Computed values

We ran WC on KCuS [P-6m2] and found that its hole effective mass (harmonic mean over directions) is 0.398 m₀.